Computed values

- HfCrRuAl (F4̄3m), v_Ru⁰ defect, 32-atom host supercell: TM calculated ε(lowest unoccupied) − ε(highest occupied) 0.030 eV
- Ti₄Mo (P1̄), v_Ti⁰ defect (next to 4 Mo and 10 Ti), 30-atom host supercell: r2SCAN+SOC DOS within ~0.4 eV of EF 1.284 states/eV per atom
- Ag₃Ga₂Al₆ (R3̄m), Pb_Al defect (next to 9 Al and 3 Ga), substituted fraction x = 1/24: r2SCAN meta-GGA (remark: doubtful) DOS within ~0.4 eV of EF 0.314 states/eV per atom
- Ga₂AsSb (Pmn2₁): HISS calculated band gap 0.95 eV; vs observed: GaAs0.5Sb0.5 (alloy, F-43m): band gap 0.81 eV
- Cd4FeOSe4 (I-4), (100) surface, 13.6 Å film: HSE06 hybrid DFT magnetic moment per atom 0.40 μB/atom
- HfTaSi (P4/nmm), (100) face, 9.5 Å slab: DFT (PBEsol) DOS within ~0.2 eV of EF 0.800 states/eV per atom
- HfPdSi (P2₁/m), v_Pd⁰ defect (next to 5 Hf, 3 Pd and 4 Si), 36-atom host supercell: HSE06 hybrid DFT DOS within ~0.4 eV of EF 0.213 states/eV per atom
- PtAgCu5Al (R3m), (11-20) surface, 4.2 Å film: DFT (PBEsol) work function φ 4.74 eV
- Ti₂Si (I4/mcm): HSE06 hybrid DFT (remark: doubtful: it includes the strain energy of another functional's geometry) enthalpy of formation -0.74 eV/atom
- SnGeS₂ (P2₁/c): r2SCAN+rVV10 S–neighbour distance averaged over the 3 closest atoms 2.536 angstrom
- Nb₅Se₄ (I4/m), (001) face, 5.1 Å slab: r2SCAN meta-GGA (remark: doubtful) DOS within ~0.2 eV of EF 0.576 states/eV per atom
- Pt₈In (I4/mmm), (100) face, 4.2 Å slab: HSE12s DOS within ~0.2 eV of EF 0.943 states/eV per atom